DFT results

## Al1 Ca2 Zn3 in P63/mmc, no. 194
GGA-PBEsol results
bulk elastic modulus: 57 GPa

## ordered Mo0.5W0.5Se3 in Amm2, no. 38
r2SCAN+rVV10 results
bulk elastic modulus: 39 GPa

## In3Al2As4Sb in Imm2
PET-OMAD-S (machine-learned potential) results
bulk elastic modulus: 54 GPa

## Ca3 Hf1 N6 Sn2 in C2/m, no. 12
SevenNet-0 (machine-learned potential) results
bulk elastic modulus: 132 GPa

## Ag1 Ga1 S2 Se2 Zn2 in Cm, no. 8
SevenNet-0 (machine-learned potential) results
bulk elastic modulus: 54 GPa

## Fe1 Ni2 in P-62m, no. 189
PET-OMat-S (machine-learned potential) results
bulk elastic modulus: 189 GPa

## RaBiO2I in Cmcm
GGA-PBEsol results
bulk elastic modulus: 35 GPa

## Hf2Ru6C in Fm-3m
PET-OMat-S (machine-learned potential) results
bulk elastic modulus: 244 GPa

## C1 Ga1 Mn1 Mo1 in P-3m1, no. 164
PET-OMat-S (machine-learned potential) results
bulk elastic modulus: 181 GPa

## Ag1 Ba5 in P4/mmm, no. 123
GGA-PBEsol results
bulk elastic modulus: 11 GPa

## Co1 Ir1 in R3m, no. 160
SevenNet-l3i5 (machine-learned potential) results
remark: not the ground state
bulk elastic modulus: 286 GPa

## Br2 Cs1 H1 in I4/mcm, no. 140
GGA-PBEsol results
bulk elastic modulus: 11 GPa

## Ni6 Pd1 in R-3m, no. 166
r²SCAN results
bulk elastic modulus: 209 GPa

## Ba1 Co1 O6 Sr1 V1 in F-43m, no. 216
GGA-PBEsol results
bulk elastic modulus: 186 GPa

## ordered Si1.5Ge0.5C3 in Cm, no. 8
MACE-MPA-0 (machine-learned potential) results
bulk elastic modulus: 179 GPa

## N3 Sc2 Y1 in Cmcm, no. 63
GGA-PBEsol results
bulk elastic modulus: 157 GPa

## AlPtPd2 in C2/m
GGA-PBEsol results
bulk elastic modulus: 212 GPa

## ordered Mg0.25Cd0.75Se0.25S0.25Te0.5 in Cm, no. 8
r²SCAN results
bulk elastic modulus: 47 GPa

## Cr2 La1 P2 in I4/mmm, no. 139
GGA-PBEsol results
bulk elastic modulus: 123 GPa

## O6 Sn1 Sr1 Te1 in P312, no. 149
GGA-PBEsol results
bulk elastic modulus: 95 GPa

## Ga1 Hf5 in Cmmm, no. 65
GGA-PBEsol results
bulk elastic modulus: 114 GPa

## U2SiGeO8 in I-4
MACE-MPA-0 (machine-learned potential) results
bulk elastic modulus: 187 GPa

## Al1 Ba6 In2 Sn3 in Cm, no. 8
PET-OMat-S (machine-learned potential) results
bulk elastic modulus: 15 GPa

## Co1 Cr8 in I4/mmm, no. 139
MEAM (force field) results
bulk elastic modulus: 188 GPa